4H-silicon carbide, Hg$_\text{Si}$, 4H polytype, charge +1, spin 3/2, on the hexagonal site of Si, about C3v symmetry, nucleus: C with 3 Si at 1.86 Å and 1 Hg at 2.19 Å, with the most spin, mean of 4 alike / r²SCAN on HSE06 geometries (remark: in a test radical the isotropic part was over 25% off the all-electron value) / isotropic ¹³C hyperfine coupling constant 20.4 MHz / dipolar part of the ¹³C hyperfine interaction, (A∥ − A$_{iso}$)/2 12.3 MHz
carbon [Fd$\bar{3}$m], Au$_\text{C}$, charge +2, spin 1/2, about C3v symmetry, nucleus: C with 4 C at 1.52 to 1.54 Å, 5.46 Å from the atom with the most spin, mean of 3 alike / DD-PBE0 on HSE06 geometries / isotropic ¹³C hyperfine coupling constant 8.01 MHz / dipolar part of the ¹³C hyperfine interaction, (A∥ − A$_{iso}$)/2 1.34 MHz / local spin population from Voronoi analysis 0.009 electrons